DFT results

## clean GaN(10-10), surface N atom (bonded to N of the adsorbate; 3.0 Å above the adsorbate-free surface's top heavy atom) beside reacted NF3 (split into N2 (with N from the slab, on Ga) and 3 × F (on Ga)), adsorbate coverage of 1.01 per nm²
r²SCAN+rVV10 results
remark: other products may be lower
nitrogen–nitrogen bond length to the adsorbed species: 1.09 Å

## bare anatase TiO2(101), N atom (bonded to N and C) of intact adsorbed benzotriazole, coverage 0.86 per nm²
r²SCAN+rVV10 results
internuclear distance of the nitrogen-nitrogen bond: 1.29 Å
bond length d(N-C): 1.36 Å
Δz above the uppermost heavy atom of the adsorbate-free surface: 2.2 Å

## α-quartz GeO2 (P3121, trigonal), pair made of a nitrogen-for-oxygen substitution and a nitrogen-for-oxygen substitution (NO–NO), q = +1, point group C1
HSE06 at r²SCAN's lattice results
length of the defect's N-N bond: 1.357 Å

## wurtzite AlN (P63mc), Hf on Al's site next to interstitial N, charge 0, Cs symmetry
PBEsol at r²SCAN's lattice results
length of the defect's N-N bond: 1.485 Å